| Crystal | Method | Result |
|---|---|---|
| a Σ3(111) grain boundary in Mo with S for its tight atom | r²SCAN (our DFT code, on a learned potential's structure) | specific resistance 1.272 fΩ m² |
| Ru(10-11) GB with S_Ru at the compressed site | PET-MAD (a learned potential) | segregation energy per defect -0.586 eV; grain-boundary energy γ<sub>GB</sub> -0.313 J/m²; grain-boundary free volume 0.828 Å |
| N jump along Si(0)-Si(II)-O in model B of the Si(001)–SiO<sub>2</sub> interface strained by +2.4% (entry no. 30, Si-Si distance 2.37 Å, Si-O-Si angle 143°) | PET-MAD (a learned potential) | energy after the jump minus energy before 3.66 eV; migration barrier E<sub>m</sub> 4.32 eV |
| P-for-Si substitution at plane 5, site 1 (4-fold coordinated by Si) in a-Co<sub>0.50</sub>Si<sub>0.50</sub>-on-Si contact sample 1 | HSE06 + spin-orbit coupling | energy of segregation from the bulk -0.775 eV; change in electron barrier height (ΔΦ<sub>B</sub>,n) -0.963 eV |
| In-for-Si substitution at plane 2, site 3 (4-fold coordinated by Si) in a-Ti<sub>0.33</sub>Si<sub>0.67</sub>-on-Si contact sample 4 | a tunnelling model on HSE06 (our DFT code, unrelaxed) | log₁₀[ρ<sub>c</sub>/(Ω cm²)] -9.30 |
| Si hopping along Ge(for Si²⁺)-O-Si²⁺ at a Si(001)/SiO2 interface, model A (across 10: Si-O-Si 139°) at +2.0% strain | HSE | energy after the jump minus energy before 0.851 eV; migration barrier E<sub>m</sub> 1.93 eV |
| Si hopping along O-Si⁴⁺-O in amorphous SiO2, model A (around 79: Si-O-Si 137° and 138°) at -3.0% strain | PET-MAD (a learned potential) | energy after the jump minus energy before 0.453 eV; migration barrier E<sub>m</sub> 1.52 eV |
| Ga_Ge at the a-Ti<sub>0.50</sub>(Si,Ge)0.50/Si<sub>0.5</sub>Ge<sub>0.5</sub> contact (plane 3, site 3, 2 Ge + 2 Si neighbours, sample 10) | a tunnelling model on HSE06 + spin-orbit coupling | log₁₀[ρ<sub>c</sub>/(Ω cm²)] -9.03 |
| B-for-Si substitution at plane 5, site 2 (4-fold coordinated by Si) in a-Ti<sub>0.50</sub>Si<sub>0.50</sub>-on-Si contact sample 1 | a tunnelling model on r²SCAN (VASP, relaxed) | log₁₀[ρ<sub>c</sub>/(Ω cm²)] -9.34 |
| As migration along the Si¹⁺–Si¹⁺–O path at the Si(110)/SiO<sub>2</sub> interface under -1.2% strain (model A, entry 29, Si–Si bond length 2.38 Å, Si–O–Si bond angle 143°) | HSE | defect formation energy relative to the atom in c-Si 2.79 eV; energy after the jump minus energy before 0.779 eV; migration barrier E<sub>m</sub> 1.22 eV |
| Σ5 twist (100) grain boundary in Cu with O in hole 2 and S for its roomy atom and S for its tight atom | PET-MAD (a learned potential) | segregation energy per defect -0.245 eV; grain-boundary energy γ<sub>GB</sub> 0.452 J/m²; grain-boundary free volume 1.43 Å |
| Σ3 twist (110) molybdenum grain boundary with O substituting for Mo at the site of small atomic volume | PET-MAD (a learned potential) | segregation energy per defect -0.905 eV; grain-boundary energy γ<sub>GB</sub> -0.0346 J/m²; grain-boundary free volume 0.583 Å |
| oxygen on a monolayer of Pt on Rh on Pt(111) | PET-MAD (a learned potential) | oxygen adsorption energy (θ = 1/4 ML) -1.90 eV; differential adsorption energy of oxygen on going from 1/4 to 1/2 monolayer -1.42 eV; ΔE<sub>ads</sub>(O, 1/2 → 1 ML) -0.334 eV; vertical vibrational frequency of oxygen at a coverage of 1/4 monolayer 418 cm-1 |
| a Σ5(310) grain boundary in Cu | LDA (SIESTA, on a learned potential's structure, single-ζ) | specific resistance 0.1442 fΩ m² |
| O<sub>ads</sub> on Ru(0001) covered with one monolayer of Ni | PET-MAD (a learned potential) | oxygen adsorption energy (θ = 1/4 ML) -3.72 eV; differential adsorption energy of oxygen on going from 1/4 to 1/2 monolayer -3.24 eV; ΔE<sub>ads</sub>(O, 1/2 → 1 ML) -2.07 eV; vertical vibrational frequency of oxygen at a coverage of 1/4 monolayer 406 cm-1 |
| B jump between two O neighbors of Si⁴⁺ in Si(111)/SiO<sub>2</sub> interface model A (site 6, Si-O-Si bond angles of 130° and 120°) | PET-MAD (a learned potential) | defect formation energy relative to the atom in c-Si 2.71 eV; energy after the jump minus energy before 0.194 eV |
| As substituting for Si in the film (site 6, 7 Ti and 2 Si neighbors) of the amorphous Ti<sub>0.50</sub>Si<sub>0.50</sub>/Si contact (wide sample 3) | PET-MAD (a learned potential, unrelaxed) | energy of segregation from the bulk 0.0402 eV |
| Σ11(113) grain boundary in Rh with P at interstitial site 1 and H at interstitial site 2 | r²SCAN | segregation energy per defect -0.52 eV; grain-boundary energy γ<sub>GB</sub> -0.887 J/m²; grain-boundary free volume 1.30 Å; specific resistance 0.6807 fΩ m² |
| interstitial Sb in the amorphous film of an a-Zr<sub>0.50</sub>Si<sub>0.50</sub>/Si contact (site 2, 4 Zr and 5 Si neighbors, sample 2) | PET-MAD (a learned potential, unrelaxed) | energy of segregation from the bulk 1.89 eV |
| oxygen diffusion via O–Si⁴⁺–O in amorphous SiO<sub>2</sub> strained by -2.1% (model B, around site 110, Si–O–Si bond angles of 144° and 135°) | HSE06 (VASP, on a learned potential's structure) | defect formation energy relative to the atom in c-Si 4.85 eV; migration barrier E<sub>m</sub> 1.19 eV |
| O/Ni(111) at -3% strain | BEEF-vdW (Quantum ESPRESSO) | oxygen adsorption energy (θ = 1/4 ML) -2.12 eV; ΔΦ at 1/4 ML 0.91 eV; vertical vibrational frequency of oxygen at a coverage of 1/4 monolayer 514 cm-1 |
| Σ11(332) grain boundary in Cu, second form, with Si in hole 1 and Si in hole 2 | PET-MAD (a learned potential) | segregation energy per defect -0.0234 eV; grain-boundary energy γ<sub>GB</sub> 0.837 J/m²; grain-boundary free volume 0.983 Å |
| Ga for Si in plane 3 (site 2, with 4 Si as neighbours) at a contact of amorphous Ti0.50Si0.50 on Si, sample 1 | r²SCAN | excess volume introduced by the dopant -0.325 Å^3; post-dopant-removal residual energy 0.00049 eV; magnitude of the residual volume change after removing the dopant 0.17 Å^3 |
| P-for-Si substitution at plane 2, site 1 (4-fold coordinated by Si) in a-Ti<sub>0.50</sub>Si<sub>0.50</sub>-on-Si contact sample 14 | a tunnelling model on r²SCAN (VASP, relaxed) | log₁₀[ρ<sub>c</sub>/(Ω cm²)] -9.34 |